AgSr4 [I4/m, tetragonal]
functional: PET-OMat-S (machine-learned potential)
K0: 15 GPa

CsF6RbTe [P3, trigonal], neutral fluorine self-interstitial (F_i), 27 atoms/cell
functional: DFT-HSE06
largest atomic shift in the host crystal: 1.815 Å

NbW, slab model of the (111) surface, film thickness ~7 Å
functional: DFT-PBEsol
average DOS within approximately ±0.2 eV of the Fermi level: 1.088 states/eV per atom

AgAl8 [I4/mmm, tetragonal], (1 0 0)-oriented surface, film thickness 12.8 Å
functional: r²SCAN+SOC
average DOS within approximately ±0.2 eV of the Fermi level: 0.404 states/eV per atom

Ag3Ba3CaPd3Sr2 [C2, monoclinic]
functional: DFT-PBEsol
K0: 35 GPa

AlPdPt2Ti3Zn2 [Amm2, orthorhombic]
functional: DFT (LDA)
average DOS within approximately ±0.4 eV of the Fermi level: 0.675 states/eV per atom

NbRu2Zr [Fm-3m, cubic], neutral zirconium vacancy (VZr), 32-atom supercell, referenced to the pure elements
functional: DFT-r2SCAN
defect formation energy: 1.91 eV

Ni2ZrGe2 [P4/nmm], (100) surface, 7.6 Å film
functional: DFT-r2SCAN
theoretical band-gap energy: 0.00 eV

AlLaO8Ta2 [Cm, monoclinic], substitutional fluorine impurity at the oxygen site (FO) (site 4 of 8), x_F = 12.5%
functional: DFT-HSE06
theoretical largest Eg near the Fermi energy: 4.508 eV
theoretical HOMO-LUMO gap: 0.000 eV

BiNbTi6 [Amm2, orthorhombic], substitutional lead impurity at the bismuth site (PbBi), 1 out of 4
functional: BLYP
remark: doubtful: it includes the strain energy of another functional's geometry
substitution energy: 0.09 eV

RbKNaSb [F-43m], (110) surface, 5.8 Å film
functional: DFT-HSE06
mean distance to the closest neighbouring atom: 3.206 Å
slab thickness d between the centres of the outermost atoms: 3.905 Å
closest atom–atom distance: 2.995 Å

ordered Ga0.5Al0.5P0.5Sb0.5 [Pm, monoclinic], substitutional germanium impurity at the antimony site (GeSb) (site 2 of 2), 1 out of 8
functional: r²SCAN+rVV10
remark: doubtful
substitution energy: 0.71 eV

Cu2SSiTe3Zn [Cm, monoclinic], substitutional arsenic impurity at the tellurium site (AsTe) (site 1 of 2), 1 out of 12
functional: DFT (LDA)
remark: doubtful: it includes the strain energy of another functional's geometry
substitution energy: 0.52 eV

ordered In1.5Ga0.5NAs [Amm2, orthorhombic], substitutional cadmium impurity at the gallium site (CdGa), 1 out of 4
functional: DFT (LDA)
average DOS within approximately ±0.4 eV of the Fermi level: 0.201 states/eV per atom

AsC2Cr4Ge [P-6m2, hexagonal], (11-20)-oriented surface, film thickness 7.3 Å
functional: DFT-HSE06
remark: doubtful
work function Φ: 4.65 eV

ordered Mg0.4Cd0.2Zn0.4Te [I-4m2, tetragonal], substitutional silver impurity at the magnesium site (AgMg), 1 out of 10
functional: DFT-r2SCAN
substitution energy: 2.67 eV

Ga4InNP3Sb [Cm, monoclinic]
functional: PET-OMat-S (machine-learned potential)
ΔHf: -0.22 eV per atom

Mg5Ni [P-62m], Pt substituting for Ni, 1 in 6
functional: DFT-r2SCAN
substitution energy: -2.22 eV

BiCaCu [P-62m, hexagonal], (10-10)-oriented surface, film thickness 12.4 Å
functional: DFT-r2SCAN
surface formation energy: 0.70 J m-2

Cl4Fr2Mn [I4/mmm, tetragonal], neutral chlorine vacancy (VCl) (next to 1 Mn), 28 atoms/cell
functional: DFT-r2SCAN
total spin moment per cell: 1 μB
largest local magnetic moment (spin contribution): 4.537 μB

ScSiZr [P-62m, hexagonal]
functional: DFT-PBEsol
average DOS within approximately ±0.4 eV of the Fermi level: 1.072 states/eV per atom

antifluorite CMg2, substitutional palladium impurity at the magnesium site (PdMg), x_Pd = 6.25%
functional: WC
theoretical largest Eg near the Fermi energy: 1.051 eV
theoretical HOMO-LUMO gap: 0.000 eV

Co3Cu, slab model of the (11-20) surface, film thickness ~7 Å, {110}-oriented with respect to the parent cubic axes, Pt in place of the outermost Cu
functional: DFT-PBEsol
work function Φ: 4.73 eV

Ba3LaO9Ru2 [P63/mmc, hexagonal], substitutional nitrogen impurity at the oxygen site (NO) (6-fold site), 1 out of 18
functional: DFT-HSE06
theoretical largest Eg near the Fermi energy: 0.852 eV
theoretical HOMO-LUMO gap: 0.852 eV
total spin moment per cell: 7 μB
largest local magnetic moment (spin contribution): 1.590 μB

TaWMo2C4 [P3m1], neutral Mo vacancy (site 2 of 2), 32-atom cell, from the pure elements
functional: PET-OMat-S (machine-learned potential)
defect formation energy: 6.52 eV

AgPd2Sc2 [P4/mbm, tetragonal]
functional: DFT-r2SCAN
remark: doubtful
average DOS within approximately ±0.2 eV of the Fermi level: 0.837 states/eV per atom

GeScTe3 [P21/m, monoclinic]
functional: r²SCAN+rVV10
average DOS within approximately ±0.2 eV of the Fermi level: 0.380 states/eV per atom

Mn4FePtNi4, (110) film, about 9 Å thick (on the ordered crystal's own axes), with Cr for the outermost Mn
functional: DFT-PBEsol
mean distance to the closest neighbouring atom: 2.437 Å
vertical height h between the lowest and highest atoms: 8.459 Å
first-neighbor distance from a substitutional site to the film's host atoms: 2.483 Å

VPd2Ag [P4/mmm], Cu substituting for Pd, 1 in 16
functional: r²SCAN+SOC
substitution energy: 0.58 eV

FeIr2 [P21/m, monoclinic], neutral iridium vacancy (VIr) (next to 6 Fe and 6 Ir), 24 atoms/cell
functional: DFT-PBEsol
average DOS within approximately ±0.4 eV of the Fermi level: 1.094 states/eV per atom
spin polarization near EF: -1.77 %
total spin moment per cell: 0.762 μB
largest local magnetic moment (spin contribution): 2.469 μB

P5Tl [Pmc21, orthorhombic]
functional: DFT (LDA)
theoretical largest Eg near the Fermi energy: 1.115 eV
theoretical HOMO-LUMO gap: 1.115 eV

HfS4Se2Zr2 [P-3m1, trigonal], substitutional bromine impurity at the selenium site (BrSe), 1 out of 8
functional: rVV10
remark: doubtful
total spin moment per cell: 0.145 μB
largest local magnetic moment (spin contribution): 0.020 μB